First-principles data

| Crystal | Case | Theory | Remark | Result |
|---|---|---|---|---|
| freestanding Hf0.5Zr0.5O2 membrane with (-111) faces and 5 cation layers, derived from the monoclinic P21/c polymorph | alternating Hf and Zr planes, 5 H2O adsorbed per 44 Å² cell on each surface | r²SCAN+rVV10 | the same calculation in HSE06 missed its lab check; some molecules are loosely bound and turn easily; sensitive to the arrangement of H; the k-mesh can miss a band edge | IP (bulk VBM, higher-vacuum-level side) 5.93 eV; bulk-referenced ionization potential on the side with the lower vacuum level 5.85 eV |
| freestanding (001)-oriented HfO2 thin film 6 cation layers thick, cut from the ferroelectric orthorhombic Pca2_1 phase | polar axis along c, 1×2 supercell, 1 O²⁻ transferred from the negative to the positive surface per 52 Å² | one-shot HSE06 on r²SCAN+rVV10 orbitals and geometries | not checked against measurements; the k-mesh can miss a band edge | ionization potential E_vac − E_VBM at the positively polarized surface 8.33 eV; ionisation energy I of the surface with negative bound charge 8.85 eV; depth of the conduction band minimum below the vacuum level of the positive polar face 2.96 eV; electron affinity E_vac − E_C on the side with negative bound polarization charge 3.48 eV; computed electronic band gap (counting any surface states) 5.37 eV |
| freestanding ZrO2 membrane with (100) faces and 6 cation layers, derived from the antipolar orthorhombic Pbca polymorph | indexed using lattice parameters 10.1, 5.3 and 5.1 Å, applied biaxial strain of +1.5%, nothing adsorbed | HSE06 on r²SCAN+rVV10 geometries | not checked against measurements; the k-mesh can miss a band edge | ionization energy averaged over both surfaces 8.12 eV; electron affinity averaged over both surfaces 3.11 eV; computed electronic band gap (counting any surface states) 5.01 eV |